Calculated properties

Calculations on ScZn5 in F-43m with HISS yield a near-Fermi-level density of states (DOS, window half-width ≈ 0.2 eV) of 0.321 states/eV per atom, a C11 of 76.78 GPa, a C12 of 83.96 GPa and a C44 of 51.81 GPa.

Calculations on NiPtTiZn in I-4m2, tetragonal (-2.25% [100] uniaxial strain, lateral dimensions fixed) with hybrid DFT (HSE06) (remark: doubtful: the average over energy may be far from the value at the Fermi level itself, and can even change the other way) yield a near-Fermi-level density of states (DOS, window half-width ≈ 0.2 eV) of 0.097 states/eV per atom.

With DFT (LDA), we obtain for AsBa in C2/m, monoclinic a near-Fermi-level density of states (DOS, window half-width ≈ 0.2 eV) of 0.156 states/eV per atom and a mean Fermi velocity ⟨vF⟩ of 2.371 10⁵ m/s.

Calculations on AgNiSb2 in P-3m1, trigonal with r²SCAN+rVV10 yield a near-Fermi-level density of states (DOS, window half-width ≈ 0.2 eV) of 0.329 states/eV per atom, a mean Fermi velocity ⟨vF⟩ of 7.816 10⁵ m/s, a direction-averaged Drude plasma frequency of 5.688 eV, an intraband plasma energy for polarisation parallel to the basal plane of 6.257 eV, an ωp ∥ c of 4.334 eV and a ⟨ρλ⟩ (orientational average) of 13.60 10⁻¹⁶ Ω m².

With LAK, we obtain for NbMo2Pt in P4/mmm a near-Fermi-level density of states (DOS, window half-width ≈ 0.2 eV) of 0.952 states/eV per atom and a mean Fermi velocity ⟨vF⟩ of 4.955 10⁵ m/s.

Calculations on CoFe2Mn2Pd in P2/m, monoclinic with DFT (r2SCAN) yield a near-Fermi-level density of states (DOS, window half-width ≈ 0.2 eV) of 0.540 states/eV per atom, a spin polarization near the Fermi level of -46.72 % and a highest spin moment of any atom of 3.675 μB.

Calculations on PtSn2Ti6 in P-62m, hexagonal with r²SCAN+SOC yield a near-Fermi-level density of states (DOS, window half-width ≈ 0.2 eV) of 0.878 states/eV per atom.

Calculations on PtWZr6 in I4/mmm, tetragonal (P = 3 GPa) with hybrid DFT (HSE06) yield a near-Fermi-level density of states (DOS, window half-width ≈ 0.2 eV) of 0.751 states/eV per atom.

With WC, we obtain for C2GeSi5 in Amm2, orthorhombic (P = 4.5 GPa) a near-Fermi-level density of states (DOS, window half-width ≈ 0.2 eV) of 0.111 states/eV per atom.

Calculations on YNiAl5 in P4/mmm with r²SCAN+rVV10 yield a near-Fermi-level density of states (DOS, window half-width ≈ 0.2 eV) of 0.301 states/eV per atom.

Calculations on Mo2VC2 in R-3m (on the lattice of Ta2VC2) with r²SCAN+D3(BJ) yield a near-Fermi-level density of states (DOS, window half-width ≈ 0.2 eV) of 0.674 states/eV per atom.

With hybrid DFT (HSE06), we obtain for Zr2GaC in R3m a near-Fermi-level density of states (DOS, window half-width ≈ 0.2 eV) of 0.238 states/eV per atom and a mean Fermi velocity ⟨vF⟩ of 6.348 10⁵ m/s.

Calculations on Ru3As2 in P-3m1 with DFT (r2SCAN) yield a near-Fermi-level density of states (DOS, window half-width ≈ 0.2 eV) of 0.569 states/eV per atom.

Calculations on Rh3NiGa2 in P-3m1 (+0.75% shear strain between [0001] and [11-20]) with rMS-RPBEl yield a near-Fermi-level density of states (DOS, window half-width ≈ 0.2 eV) of 0.501 states/eV per atom, a spin polarization near the Fermi level of -46.64 % and a highest spin moment of any atom of 1.016 μB.

With MS1, we obtain for T′-La2CuO4 in I4/mmm (-2.25% biaxial strain in the (100) plane) a near-Fermi-level density of states (DOS, window half-width ≈ 0.2 eV) of 0.106 states/eV per atom, a strain-induced change in total energy of 9.916 meV per atom and a mean in-plane stress σ∥ (positive = tensile) of -5.070 GPa.

Calculations on CuMgPd2 in P4/mmm, tetragonal with hybrid DFT (HSE06) (remark: doubtful) yield a near-Fermi-level density of states (DOS, window half-width ≈ 0.2 eV) of 0.156 states/eV per atom.

Calculations on 3R-NbS2 ((0001)-plane biaxial strain: -1%) with OFR2 yield a near-Fermi-level density of states (DOS, window half-width ≈ 0.2 eV) of 0.913 states/eV per atom and a mean Fermi velocity ⟨vF⟩ of 2.225 10⁵ m/s.

With LDA (VWN), we obtain for Mn2RuTi2 in R-3m, rhombohedral a near-Fermi-level density of states (DOS, window half-width ≈ 0.2 eV) of 1.298 states/eV per atom, a spin polarization near the Fermi level of -19.40 % and a highest spin moment of any atom of 2.550 μB.

With DFT (PBEsol), we obtain for Co3HfZn2 in P4/mmm, tetragonal a near-Fermi-level density of states (DOS, window half-width ≈ 0.2 eV) of 0.615 states/eV per atom, a polycrystalline shear modulus in the Voigt-Reuss-Hill approximation of 78.98 GPa, a Hill-averaged Young's modulus of 206.7 GPa, a C11 of 244.7 GPa, a C12 of 157.5 GPa and a C13 of 132.2 GPa.

With r²SCAN+D3(BJ)-ATM, we obtain for kotulskite (PdTe) in P63/mmc, hexagonal a near-Fermi-level density of states (DOS, window half-width ≈ 0.2 eV) of 0.508 states/eV per atom, a mean Fermi velocity ⟨vF⟩ of 5.830 10⁵ m/s, a direction-averaged Drude plasma frequency of 5.649 eV, an intraband plasma energy for polarisation parallel to the basal plane of 5.102 eV, an ωp ∥ c of 6.611 eV and a ⟨ρλ⟩ (orientational average) of 10.18 10⁻¹⁶ Ω m².

Calculations on Ga6MgZn in P4/mmm, tetragonal with r²SCAN+D3(BJ) yield a near-Fermi-level density of states (DOS, window half-width ≈ 0.2 eV) of 0.322 states/eV per atom.

With BEEF-vdW, we obtain for Ti2VSi2 in P4/mbm (+0.5% uniaxial strain along [110]) a near-Fermi-level density of states (DOS, window half-width ≈ 0.2 eV) of 0.569 states/eV per atom, a strain-induced change in total energy of 0.305 meV per atom and a uniaxial stress (+ tensile, − compressive) of 1.306 GPa.

Calculations on Cr2Ta3 in I4/mmm, tetragonal (using the Ta3Mo2 cell parameters) with SCAN yield a near-Fermi-level density of states (DOS, window half-width ≈ 0.2 eV) of 1.293 states/eV per atom.

With DFT (PBEsol), we obtain for Rh5Ta3 in Cmmm, orthorhombic ((001)-plane biaxial strain: -1.6%) a near-Fermi-level density of states (DOS, window half-width ≈ 0.2 eV) of 0.832 states/eV per atom, a strain-induced change in total energy of 7.201 meV per atom and a mean in-plane stress σ∥ (positive = tensile) of -4.955 GPa.